Computed values

| Crystal | Space group | System | Functional | Remark | ⁹¹Zr principal hyperfine coupling constant of smallest magnitude [MHz] | Zirconium-91 principal hyperfine coupling (intermediate in magnitude) [MHz] | A(⁹¹Zr) principal value (largest in magnitude) [MHz] |
|---|---|---|---|---|---|---|---|
| monoclinic zirconium oxide | P2_1/c | oxygen divacancy, charge -1, spin 1/2, on the O site with 4 Zr at a mean 2.21 Å and the O site with 4 Zr at a mean 2.21 Å, about Ci symmetry, nucleus: Zr with 6 O at 2.05 to 2.26 Å, 3.46 Å from the atom with the most spin, mean of 2 alike | HSE06 hybrid DFT | hardly checked against measurements for such a metal; much of the isotropic part may be the PAW potential's error; the isotropic part is numerically unsure by about 3 MHz; the orbital term is left out, and may be large; the isotropic part lacks core polarization | -0.05 | 0.75 | -4.34 |